Simulation summary

Si(111) with one Br on each top Si atom, etch step (*Si)3SiBr + HBr(g) → (*Si)2SiBr2 + *SiH (HBr breaking the Si-Si back bond), in-plane supercell area: 1.15 nm2 by r²SCAN+rVV10 → ZPVE correction to the activation barrier from the adsorbed state -0.01 eV, change in zero-point energy from the separated reactants to the transition state 0.00 eV, zero-point energy change upon adsorption prior to reaction 0.02 eV, ZPE correction to the reaction energy (separated reactants → product) 0.07 eV
H-passivated Ge(110), reaction SnCl4(g) + H* → SnCl3* + HCl(g) (exchange with a surface group; the two bonds swap partners) at a surface Ge atom, 1.36 nm² simulation cell by r²SCAN+rVV10 → difference in zero-point energy between the transition state and the adsorbed state -0.11 eV, ZPE contribution to the saddle-point energy relative to the separated reactants -0.10 eV, ZPE shift of the initial-state adsorption energy (before reaction) 0.01 eV, zero-point correction to ΔE$_{rxn}$, from the separated reactants to the separated products -0.03 eV
hydroxylated monoclinic HfO$_2$(001) with 7.6 bridging OH/nm², reaction O-H* + Si2Cl6 → O-Si(SiCl3)Cl2* + HCl (first ligand exchange; SiCl3 = trichlorosilyl), 1.06 nm² simulation cell by r²SCAN+rVV10 → difference in zero-point energy between the transition state and the adsorbed state -0.02 eV, ZPE contribution to the saddle-point energy relative to the separated reactants 0.02 eV, ZPE shift of the initial-state adsorption energy (before reaction) 0.04 eV
amorphous SiO$_2$ with a surface OH concentration of 4.1 per nm², reaction O-H* + O-Hf(NEt2)3* → (O)2Hf(NEt2)2* + HNEt2 (later ligand exchange; following O-H* + Hf(NEt2)4 → O-Hf(NEt2)3* + HNEt2; the grafted Hf is bonded to one O of the surface), 1.45 nm² simulation cell by r²SCAN+rVV10 (remark: one patch of a glass that a learned potential made) → ZPE contribution to the activation energy -0.06 eV
Ir(111) with 1.0×10¹⁴ O/cm² on its terrace, etch step *IrO + *O → IrO2(g) (the Ir is an adatom, and takes O from the terrace), in-plane supercell area: 1.02 nm2 by r²SCAN+rVV10 → zero-point-energy contribution to the activation barrier -0.02 eV
H-passivated Si(111), reaction H* + H* → H2(g) (recombinative desorption) at two neighbouring top atoms (Si-H and Ge-H), 1.15 nm² simulation cell by r²SCAN+rVV10 → ZPE contribution to the activation energy -0.10 eV, zero-point vibrational contribution to the energy of reaction to the separated products -0.15 eV
β-phase Si$_3$N$_4$(0001) with surface densities of 6.0 nm⁻² for fluorine and 6.0 nm⁻² for NH, ligand transfer F* + Sn(acac)2 → acac* + SnF(acac), which hands acac to a top Si atom (originally bonded to 3 N and 1 F), in-plane supercell area: 1.50 nm2 by r²SCAN+rVV10 → ZPVE correction to the activation barrier from the adsorbed state -0.03 eV, change in zero-point energy from the separated reactants to the transition state -0.03 eV, zero-point energy change upon adsorption prior to reaction 0 eV
bare Mo(110), reaction Cl* + AlMe2* → AlMe2Cl (ligand's removal by a reducing agent's fragment; following AlMe2Cl → AlMe2* + Cl*; the grafted Al is bonded to three Mo of the surface), 1.12 nm² cell by r²SCAN+rVV10 → ZPE contribution to the activation energy 0.00 eV, zero-point vibrational contribution to the energy of reaction to the separated products 0.00 eV
otherwise H-terminated 4H-SiC(000$\bar{1}$) with bilayer steps, reaction CH3Cl(g) → CH3* + Cl* (dissociative adsorption; CH3 goes to the C atom and Cl to the Si atom) at an atom of a step's edge and a top atom bonded to it (bare Si and bare C), 2.62 nm² simulation cell by r²SCAN+rVV10 → difference in zero-point energy between the transition state and the adsorbed state -0.11 eV, ZPE contribution to the saddle-point energy relative to the separated reactants -0.07 eV, ZPE shift of the initial-state adsorption energy (before reaction) 0.04 eV, ZPE correction to the reaction energy, separated reactants → product 0.08 eV
otherwise adsorbate-free GaN(10$\bar{1}$0) surface, reaction C2H5* → H* + C2H4(g) (β-hydride elimination; the group's β H atom goes to a surface Ga atom that is two bonds from its site) at two bonded surface atoms (Ga-C2H5 and N-H), 1.32 nm² simulation cell by r²SCAN+rVV10 → ZPE contribution to the activation energy -0.15 eV, zero-point vibrational contribution to the energy of reaction to the separated products -0.20 eV
H-terminated AlN(0001) apart from the reaction site, reaction Ga(CH3)3(g) + NH2* → NH(Ga(CH3)2)* + CH4(g) (exchange with a surface group; the two bonds swap partners) at a surface Al atom, fractional H surface coverage 0.75, Al-H at a neighbouring site, slab supercell with 1.00 nm² surface area per side by r²SCAN+rVV10 (remark: the surface rearranged as it relaxed) → difference in zero-point energy between the transition state and the adsorbed state -0.10 eV, ZPE contribution to the saddle-point energy relative to the separated reactants -0.06 eV, ZPE shift of the initial-state adsorption energy (before reaction) 0.04 eV, zero-point correction to ΔE$_{rxn}$, from the separated reactants to the separated products 0.00 eV
bare α-Al2O3(0001), etch step CF4(g) → CF2 (on 1 O) + 2 F (each on 1 Al) (CF4 breaking its C-F bond), 1.37 nm² cell by r²SCAN+rVV10 → ZPVE correction to the activation barrier from the adsorbed state -0.03 eV, change in zero-point energy from the separated reactants to the transition state 0.00 eV, zero-point energy change upon adsorption prior to reaction 0.03 eV, ZPE correction to the reaction energy (separated reactants → product) 0.00 eV
clean 2×1-reconstructed Si(001) surface with one Ga atom at the nearest like surface site to which the reaction site is not bonded, reaction SiH3CH3(g) → SiH2CH3* + H* (dissociative adsorption) at the two atoms of one dimer (bare Si and bare Si), 2.36 nm² simulation cell by r²SCAN+rVV10 → difference in zero-point energy between the transition state and the adsorbed state -0.02 eV, ZPE contribution to the saddle-point energy relative to the separated reactants 0.01 eV, ZPE shift of the initial-state adsorption energy (before reaction) 0.03 eV, ZPE correction to the reaction energy, separated reactants → product 0.04 eV
Pt(111) with 3.7 F per nm² on its terrace, etch step *PtF3 + *F → PtF4(g) (the Pt is an adatom, and takes F from the terrace), 1.07 nm² cell by r²SCAN+rVV10 (remark: its electronic state is in doubt) → zero-point-energy contribution to the activation barrier -0.02 eV